First-principles data

[PBEsol+D3(BJ)] monoclinic Bi₂Se₃ (C2/m): computed minimum direct band gap = 0.452 eV [experiment: Bi2Se3 (tetradymite, R-3m): band gap 0.27 eV (298 K)]
[MS1] orthorhombic NiCo₃Ta₂Si₄ (C222), same cell size and shape as Hf₂Co₃NiSi₄: DOS within ~0.2 eV of EF = 0.645 states/eV per atom
[r²SCANh] rhombohedral AgCa₂LiCl₆ (R3), +2% equibiaxial strain in (0001): computed minimum direct band gap = 5.071 eV
[PBEsol+D3(BJ)] Ca2PbCl6 (P-31m): heat of formation = -2.24 eV per atom